First-principles data

According to rev-vdW-DF2, the reaction CCHCHCC* → CHCHC* + C2* on Al-terminated D0₂₃-ZrAl<sub>3</sub>(110) has a breaking C–C bond length in the transition state of 2.10 Å, a transition-state imaginary-mode wavenumber with immobile slab atoms, sign dropped of 391 1/cm, a total net Bader charge of the adsorbed species in the TS geometry of -4.85 e and a ZPE correction to the forward barrier of -0.08 eV.
According to rev-vdW-DF2, ring-opening of surface-bound cyclo[CCCCCHCH] into CCCHCHCC* on the silicon/titanium-terminated (0001) facet of Ti<sub>5</sub>Si<sub>3</sub> (remark: the program warned about an electronic state) has a breaking C–C bond length in the transition state of 2.54 Å, a transition-state imaginary-mode wavenumber with immobile slab atoms, sign dropped of 69 1/cm, a total net Bader charge of the adsorbed species in the TS geometry of -2.53 e and a ZPE correction to the forward barrier of -0.07 eV.
At the rev-vdW-DF2 level, breakdown of CHCH(CH)O already adsorbed on rhodium (100) into CHCHO* and CH* shows a breaking C–C bond length in the transition state of 1.83 Å, a transition-state imaginary-mode wavenumber with immobile slab atoms, sign dropped of 594 1/cm, a total net Bader charge of the adsorbed species in the TS geometry of -0.84 e and a ZPE correction to the forward barrier of -0.08 eV.
At the rev-vdW-DF2 level, CH<sub>2</sub>CCHC* → CH<sub>2</sub>C* + CHC* on Ir(111) precovered with 3.9 C atoms/nm² (in-plane cell area 1.03 nm²) (remark: the layer rearranges into a higher form than its reference, and a lower one may exist; the search may have missed a lower arrangement of the layer) shows a breaking C–C bond length in the transition state of 2.16 Å, a transition-state imaginary-mode wavenumber with immobile slab atoms, sign dropped of 391 1/cm, a total net Bader charge of the adsorbed species in the TS geometry of -0.57 e and a ZPE correction to the forward barrier of -0.12 eV.